Compound, Space group, System, Functional, Spin density integrated over the atom's Voronoi cell [electrons]
4H-carborundum, "P63mc, No. 186", "complex formed by arsenic substituting for silicon and vanadium substituting for silicon, 4H polytype, charge +1, spin 1/2, on the hexagonal site of Si and the quasi-cubic site of Si, about Cs symmetry, nucleus: Si with 4 C at 1.87 to 1.89 Å, 3.11 Å from the atom with the most spin, mean of 2 alike", DD-PBE0 on HSE06 geometries, 0.004
monoclinic HfO2, P21/c, "vanadium (V, which isn't a vacancy) on Hf's site, charge -1, spin 1, about C1 symmetry, nucleus: Hf with 7 O at 2.04 to 2.25 Å, 3.4 Å from the atom with the most spin", DD-PBE0 on HSE06 geometries, 0.001